Simulation summary

Formula  Space group  Theory  Calculated E_gap [eV]
Mg3CdO4 (magnesium cadmium oxide)  Cm  DFT (LDA)  1.22